Simulation summary

We ran r2SCAN+rVV10 on a substrate-free Hf0.5Zr0.5O2 film 5 cation layers thick, cut parallel to the (101) plane of the non-polar Pbcn crystal (clean slab, Hf and Zr on alternating planes, indexed to a 4.9 × 5.7 × 5.2 Å bulk cell) (remark: not checked against measurements; it may have no barrier to the lower form; only metastable; the k-mesh can miss a band edge) and found that its ionization energy of the surface with the higher vacuum level is 6.68 eV, its ionization energy of the surface with the lower vacuum level is 6.31 eV, its electron affinity χ on the side with the higher vacuum level is 2.42 eV, its EA (lower-vacuum-level face) is 2.05 eV and its calculated band-gap energy (counting any surface states) is 4.3 eV.

We ran r2SCAN+rVV10 on a free-standing (100) slab of polar orthorhombic (Pca21) HfO2 with 6 cation layers (polar axis along [001], (2×1) surface cell, no adsorbates) (remark: the same calculation in HSE06 missed its lab check; the k-mesh can miss a band edge) and found that its ionization energy from the bulk VBM averaged over both surfaces is 8.04 eV.

We ran one-shot HSE06 on r2SCAN+rVV10 orbitals and geometries on a free-standing (010) film of 6 cation layers cut from polar orthorhombic (Pca21) ZrO2 (polar axis c, with 2 × (O replaced by NH) on each face per 27 Å² cell) (remark: this method missed its lab check; sensitive to the arrangement of H; the k-mesh can miss a band edge) and found that its ionization energy from the bulk VBM averaged over both surfaces is 6.94 eV.